Simulation summary

formula & symmetry & method & result \\
\hline
Mn$_{3}$Al & Fm$\bar{3}$m & DFT (r2SCAN) & Im ε$_{inter}$ at ħω = 0.5 eV 22; Im ε$_{inter}$ at ħω = 0.75 eV 23; Im ε$_{inter}$ at ħω = 1 eV 24; Im ε$_{inter}$ at ħω = 1.25 eV 22; Im ε$_{inter}$ at ħω = 1.5 eV 13; Im ε$_{inter}$ at ħω = 2 eV 9.0 \\
BaIrIn$_{4}$ & Pmma & DFT (r2SCAN) & Im ε$_{inter}$ at ħω = 3 eV 13; Im ε$_{inter}$ at ħω = 5 eV 6.8 \\
Sc$_{4}$AlN$_{3}$ & P6$_{3}$/mmc & DFT (r2SCAN) & Im ε$_{inter}$ at ħω = 3 eV 6.7; Im ε$_{inter}$ at ħω = 5 eV 6.4 \\
BaIr2Zn2B & P4/mmm & DFT (r2SCAN) & Im ε$_{inter}$ at ħω = 0.5 eV 1.9; Im ε$_{inter}$ at ħω = 0.75 eV 4.7; Im ε$_{inter}$ at ħω = 1 eV 5.2; Im ε$_{inter}$ at ħω = 1.25 eV 10; Im ε$_{inter}$ at ħω = 1.5 eV 19; Im ε$_{inter}$ at ħω = 2 eV 13 \\
Ca4LaGa5 & P4/mmm & DFT (r2SCAN) & Im ε$_{inter}$ at ħω = 3 eV 9.3; Im ε$_{inter}$ at ħω = 5 eV 3.8 \\
Co$_{2}$SnGe & P2$_{1}$/c & DFT (r2SCAN) & Im ε$_{inter}$ at ħω = 3 eV 14; Im ε$_{inter}$ at ħω = 5 eV 14 \\
Dy$_{6}$FeTe$_{2}$ & P$\bar{6}$2m & r2SCAN+rVV10 & Im ε$_{inter}$ at ħω = 0.5 eV 71; Im ε$_{inter}$ at ħω = 0.75 eV 42; Im ε$_{inter}$ at ħω = 1 eV 32; Im ε$_{inter}$ at ħω = 1.25 eV 24; Im ε$_{inter}$ at ħω = 1.5 eV 22; Im ε$_{inter}$ at ħω = 2 eV 15 \\
K$_{2}$CdSb$_{2}$ & C2/m & r2SCAN+rVV10 & Im ε$_{inter}$ at ħω = 3 eV 12; Im ε$_{inter}$ at ħω = 5 eV 5.7 \\